DFT results

O vacancy with 2 added F atoms near the amorphous HfO2/amorphous InGa3Zn2O8 interface, depth in a-InGa3Zn2O8 = 0.7 Å, relative to interface 1
functional: HISS
remark: one site in one model; shallow levels aren't counted
charge state stable throughout the band gap of amorphous InGa3Zn2O8: 0.00 e